Simulation summary

Calculations on monoclinic Al5GaN5As (Cm) with DFT-HSE06 yield an energy of formation of -0.98 eV per atom.

With vdW-DF3-opt2, we obtain for NaLiZrF6 (P312) an energy of formation of -3.50 eV per atom.

Calculations on cubic CuWTi2 (Fm-3m) with r2SCAN+rVV10 yield an energy of formation of -0.01 eV per atom.

Calculations on orthorhombic Al4Cu3W (Cmmm) with r2SCAN+SOC yield an energy of formation of -0.15 eV per atom.